Computed values

We ran DFT-HSE06 on BiO4Sc (001) [P2/c] (d_slab = 10.6 Å) and found that its conduction band minimum below the vacuum level is 5.82 eV.
When a neutral Ge vacancy (next to 4 Ge, 2 Ta and 2 Ti) in TiTaCu2Ge4 [P4mm] (32-atom cell) is calculated with DFT-r2SCAN, the DOS within ~0.4 eV of EF is 0.331 states/eV per atom.
When Cu2HgS2SiTe2 [Fmm2] is calculated with AM05, the volume per atom is 23.4 Å^3/atom.
When a two-dimensional structure of F8MgO2V2 [C2/m] (3-layer slab) is calculated with r2SCAN+rVV10, the conduction band minimum below the vacuum level is 6.42 eV.
When HfSbTe (100) [Immm] (d_slab = 3.8 Å) is calculated with HSEsol (remark: doubtful: this k-mesh is coarse for a metal), the ionization energy is 4.58 eV.
When Bi substituting for Mn in H2MnSeO5 [C2/c] (1 in 4) is calculated with HSE12s (remark: not the ground state; doubtful), the calculated maximum gap around the Fermi energy is 2.287 eV.
When cadmium-site bismuth (BiCd) (site 1 of 3) in ordered Cd0.75Zn0.25Te [Pm] (substituted fraction x = 1/12) is calculated with DFT-HSE06, the calculated maximum gap around the Fermi energy is 1.543 eV and the calculated HOMO-LUMO energy gap ΔEHL is 0.000 eV.
When Al3Hf2Ru (10-10) [P63/mmc] (d_slab = 4.5 Å) is calculated with DFT-r2SCAN, the work function is 3.66 eV.
When sulfur-site selenium (Se_S) (site 2 of 4) in NbS8Sn2V [P2/m] (substituted fraction x = 1/16) is calculated with r2SCAN+D3(BJ), the unit-cell edge length a is 6.192 Å, the lattice parameter b is 3.540 Å, the length of lattice vector c is 11.71 Å, the mean dopant–neighbour distance over the 3 closest atoms is 2.626 Å and the lattice volume change on a per-atom basis is 1.433 %.
We ran DFT-PBEsol on AuCdCs2O [P21/m] and found that its lowest ω_opt(Γ) (< 0 if imaginary) is 25.68 cm^-1.
We ran DFT (LDA) on LaMg2Zn2 (100) [I4/mmm] (d_slab = 4.3 Å) (remark: doubtful: it includes the strain energy of another functional's geometry) and found that its γ_surf is 1.02 J/m^2.
We ran DFT (LDA) on a neutral nickel vacancy defect (VNi) (site 1 of 2) in Al3CuNi2 [P21/m] (periodic cell with 24 atoms) and found that its DOS within ~0.4 eV of EF is 0.299 states/eV per atom.
We ran DFT-PBEsol on TiAu2 [I4/mmm] and found that its unit-cell edge length a is 3.415 Å and its length of lattice vector c is 8.459 Å. In the lab, it shows a = 3.419 Å.
We ran DFT-r2SCAN on a neutral native potassium interstitial (K_i) in Br4Cs2InK [P2/m] (periodic cell with 32 atoms) and found that its calculated maximum gap around the Fermi energy is 2.094 eV and its calculated HOMO-LUMO energy gap ΔEHL is 0.947 eV.
We ran HSE12s on Cl5Cs2MoO (100) [I4mm] (d_slab = 14.3 Å) and found that its conduction band minimum below the vacuum level is 4.12 eV.
When B3V (001) [C2/m] (d_slab = 16.5 Å) is calculated with BLYP, the DOS within ~0.2 eV of EF is 0.388 states/eV per atom.
When silicon-site phosphorus (PSi) (site 7 of 10) in Ge3Si10Sn [R3m] (substituted fraction x = 1/30) is calculated with DFT-r2SCAN, the unit-cell edge length a is 3.932 Å, the length of lattice vector c is 67.30 Å, the mean dopant–neighbour distance over the 4 closest atoms is 2.365 Å and the lattice volume change on a per-atom basis is -0.486 %.
When AlAs3Ga5N3 (10-10) [P31m] (d_slab = 10.7 Å) is calculated with DFT-PBEsol, the conduction band minimum below the vacuum level is 4.30 eV.
When GeMg2O8Sn2 (100) [C2/m] (d_slab = 5.0 Å) is calculated with DFT-r2SCAN, the conduction band minimum below the vacuum level is 3.85 eV.
We ran GFN1-xTB (tight binding) on Pt3Se8Sn [P-3m1] (remark: doubtful: it relaxed to a cell whose proportions differ from the given one's by over 8%) and found that its DOS within ~0.4 eV of EF is 0.430 states/eV per atom.
We ran r2SCAN+SOC on a neutral silicon-on-germanium antisite defect (SiGe) in GeNiPt5Si2 [C2] (periodic cell with 36 atoms) and found that its DOS within ~0.4 eV of EF is 0.322 states/eV per atom.
When I6Na2Re [P-31m] is calculated with M06-SX (remark: not the ground state), the magnetic moment per atom is 0.11 μB per atom.
We ran DFT-PBEsol on a neutral Ga vacancy in SrCa2Ga2 [P4/mbm] (30-atom cell) and found that its DOS within ~0.4 eV of EF is 0.828 states/eV per atom.
We ran r2SCAN+rVV10 on Fr2NaAgS2 [C2/m] and found that its electron effective mass m* is 0.37 m_e.
We ran DFT-PBEsol on a (100)-oriented film of InMgPt (around 14 angstroms thick, outermost indium swapped out for tin) and found that its average nearest-neighbor distance is 2.734 Å, its distance between the outermost atomic planes is 12.47 Å and its shortest interatomic distance between a substituted site and the remainder of the film is 2.738 Å.
We ran DFT-r2SCAN on MoRuTaV [P4mm] and found that its unit-cell edge length a is 3.109 Å and its length of lattice vector c is 6.228 Å.
When S4Sc2Sr [Cmcm] is calculated with vdW-DF, the calculated band gap is 0.95 eV.
We ran PBEsol+D3(BJ) on the (010) surface plane of Cs2Se (cesium selenide) [Fdd2] (d_slab = 14.4 Å) and found that its conduction band minimum below the vacuum level is 0.94 eV.
We ran DFT-PBEsol on a neutral vanadium vacancy defect (Va_V) in CN2Ti2V [I4mm] (periodic cell with 30 atoms) and found that its DOS within ~0.4 eV of EF is 0.345 states/eV per atom.
We ran DFT-r2SCAN on sulfur-site phosphorus (PS) (2-fold site) in B2S4Sr [R-3] (substituted fraction x = 1/24) and found that its net magnetic moment of the simulation cell (spin only) is 1.018 Bohr magnetons and its max. atomic spin moment ms is 0.287 Bohr magnetons.
When Ir5Ru7 [P3m1] is calculated with mBEEF (remark: doubtful: it includes the strain energy of another functional's geometry), the formation enthalpy is -0.01 eV per atom.
When a neutral Ga vacancy (site 5 of 8) in Ga8Te2Se3S3 [P1] (32-atom cell, from the pure elements) is calculated with MACE-MPA-0+D3(BJ) (machine-learned potential), the energy of formation is 2.19 eV.